Calculated properties

crystal	case	functional	remark	result
ZrCp(NMe2)3 adsorbed on α-cristobalite SiO2(101) with 2.4 OSiMe3 and 2.4 OH per nm²	molecular adsorbate, areal density 0.61 nm⁻²	r²SCAN+rVV10	not checked against measurements; distant slab atoms move, so it may depend on the cell's size; one of several forms of this termination	adsorption energy (negative if bound) -0.77 eV
adsorbed Si2Cl6 on the Si-terminated (011) facet of IrSi (axes chosen so that b < a < c)	-	rev-vdW-DF2	this method missed its lab check	adsorption energy (negative if bound) -0.56 eV; formation energy (against HCl(g), SiH4(g) and H2(g)) -5.31 eV
SiF2* on Mo(321)	-	rev-vdW-DF2	this method missed its lab check	adsorption energy (negative if bound) -2.97 eV; formation energy (against HF(g), SiH4(g) and H2(g)) -4.06 eV
AlMe3 adsorbed on a free monolayer of MoS2	coverage 0.72 per nm², intact	RPBE-D3//r²SCAN+rVV10	not checked against measurements; counts from the monomer, though the vapour can be largely dimers	adsorption energy (negative if bound) -0.59 eV
CH3CH(CH3)OH* on Rh(111)	-	RPBE//rev-vdW-DF2	the same calculation in rev-vdW-DF2 missed its lab check	adsorption energy (negative if bound) 0.06 eV; formation energy (against CH4(g), H2O(g) and H2(g)) 2.65 eV
CH3F adsorbed on Si(100)-(2×1), with one H on each dimer atom	coverage 0.85 per nm², intact	rev-vdW-DF2//r²SCAN+rVV10	not checked against measurements	adsorption energy (negative if bound) -0.22 eV
NH3/Si0.5Ge0.5(100)-p(2×2), bare surface, buckled dimers	molecular adsorbate, areal density 0.82 nm⁻²	r²SCAN+rVV10	this method missed its lab check; one random arrangement of the alloy	adsorption energy (negative if bound) -1.58 eV
MoCl5/NiSi(010), clean surface, Pnma setting (b shortest)	molecular adsorbate, areal density 0.89 nm⁻²	rev-vdW-DF2	not checked against measurements; may include a relaxation of the slab itself; partly dissociated, with a bond stretched by over 18%; the thin slab distorts; the surface is metastable, as it has a lower form; at best metastable, as a reacted form is lower in r2SCAN+rVV10	adsorption energy (negative if bound) -3.82 eV
EtOH adsorbed on bare AlN(10-10)	molecular adsorbate, areal density 1.08 nm⁻²	rev-vdW-DF2//r²SCAN+rVV10	not checked against measurements; at best metastable, as a reacted form is lower in r2SCAN+rVV10	adsorption energy (negative if bound) -1.59 eV
Ge(100)-(2×1) with one H on each dimer atom and adsorbed TiCl4	molecular adsorbate, areal density 0.78 nm⁻²	RPA@PBEsol//r²SCAN+rVV10	not checked against measurements	adsorption energy (negative if bound) -0.37 eV
NH3 adsorbed on a bare amorphous HfO2 slab	molecular adsorbate, areal density 0.84 nm⁻²	RPBE-D3//r²SCAN+rVV10	not checked against measurements; one small patch, and a learned potential made the glass	adsorption energy (negative if bound) -1.61 eV
NH3/Cu(111), clean surface	molecular adsorbate, areal density 1.14 nm⁻²	rev-vdW-DF2	the same calculation in r2SCAN+rVV10 missed its lab check	adsorption energy (negative if bound) -0.68 eV